| Formula | Space group | System | Functional | Remark | Result |
|---|---|---|---|---|---|
| Y2Co2Zn | Immm | - | PET-OMat-S (machine-learned potential) | - | lowest zone-center optical phonon frequency (negative if imaginary) 118.8 1/cm |
| Mg2Cd2SeTe3 | R3m | Sb substituting for Te (site 1 of 3), 1 in 12 | r²SCAN | doubtful: the moment doesn't fit the electron count, so bands are partly filled on this k-mesh | M_tot per cell 0.779 μ_B; max. atomic spin moment m_s 0.190 μ_B |
| LaTe2S | Cmcm | two-dimensional structure, layer number N = 1 | optB88-vdW | - | density of electronic states g(E) within roughly 0.2 eV on either side of the Fermi level 0.184 states/eV per atom |
| Mg2HfIn | P4/mmm | In-site Ge, 1 of 8 replaced | r²SCAN | - | lattice constant a 4.293 angstrom; cell parameter along the c axis 4.505 angstrom; mean dopant-site bond length (CN = 12) 3.054 angstrom; atomic volume change ΔΩ/Ω_0 -1.306 % |